Calculated properties

Q: What does PET-MAD-S 1.6 (machine-learned potential) give for MoTi₂Cd (P4/mmm, No. 123)?
A: The energy of formation is -0.13 eV per atom.

Q: What does DFT (LDA) give for Al₄Se₄BrClI₂ (P1, No. 1) (remark: doubtful: it includes the strain energy of another functional's geometry)?
A: The energy of formation is -1.01 eV per atom.

Task: estimate the hybrid DFT (HSE06) result for AgLaSb (P6₃/mmc, No. 194) (at the lattice parameters of LaCuSb).
Answer: density of states within about 0.4 eV of the Fermi level 0.123 states/eV per atom

Q: What does DFT (r2SCAN) give for Ba2AuAg3Ge4 (P-4m2)?
A: The density is 7.830 g/cm³, the mean distance to the nearest neighbour is 2.849 Å, the lattice constant a is 4.623 Å, the lattice constant c is 10.78 Å and the mean distance from the Ge site to its first shell of neighbours is 2.679 Å.

Q: What does HISS+SOC give for Ta4Cu (I4/m)?
A: The volume is 17.1 Å³ per atom.

Q: What does WC give for hexagonal tantalum diboride?
A: The density of states within about 0.2 eV of the Fermi level is 0.338 states/eV per atom and the mean Fermi velocity is 8.697 10⁵ m/s.

Task: estimate the DFT (PBEsol) result for H4CrNBr3 (P63).
Answer: largest spin moment on one atom 3.606 μB

Q: What does PET-MAD-S 1.6+D3(BJ) (machine-learned potential) give for CO2 (Pbcn) (-2.25% biaxial strain in the (100) plane, other dimensions held)?
A: The lowest optical phonon at the zone centre (negative if imaginary) is -27.75 cm⁻¹.

Q: What does DFT (r2SCAN) give for a sheet of K2O (remark: without LO-TO splitting)?
A: The top optical phonon is 306 cm⁻¹.

Q: What does DFT (r2SCAN) give for Pd₂PtCoSi₅ (P3m1, No. 156) (under uniaxial strain of +3% in the [0001] direction) (remark: doubtful)?
A: The energy relative to the unstrained cell is 4.710 meV/atom.

Task: estimate the DFT (LDA) result for iron monosulfide (P6̄m2, No. 187) (under an applied pressure of 12 GPa) (remark: not the ground state; doubtful).
Answer: magnetocrystalline anisotropy (positive for an easy axis) 0.099 meV/atom, magnetocrystalline anisotropy per volume (positive for an easy axis) 1.441 MJ/m³ and orbital moment of the most magnetic element 0.029 μB
Measurements on FeS (NiAs type, P63/mmc) at ambient pressure find a magnetic anisotropy constant of 0.01 MJ/m³.

Task: estimate the LAK result for xenon (Im3̄m, No. 229).
Answer: median energy of the optical transitions 10.40 eV

Q: What does LAK give for potassium hexafluoroiridate(IV) (P3̄m1, No. 164)?
A: The density of states within about 0.2 eV of the Fermi level is 0.802 states/eV per atom, the spin polarisation near the Fermi level is -100 % and the largest spin moment on one atom is 0.717 μB.

Q: What does DFT (PBEsol) give for Zn₃Zr₂Hf (I4/mmm, No. 139) (I4/mmm atomic arrangement with 56% mixed pairs)?
A: The density of states within about 0.4 eV of the Fermi level is 0.475 states/eV per atom and the energy relative to the P4/mmm order is -0.091 meV/atom.

Task: estimate the BEEF-vdW result for YMg₅ (Cmmm, No. 65).
Answer: energy of formation -0.05 eV per atom

Task: estimate the HSEsol result for InNiCo₂ (P4/mmm, No. 123).
Answer: calculated band gap 0.00 eV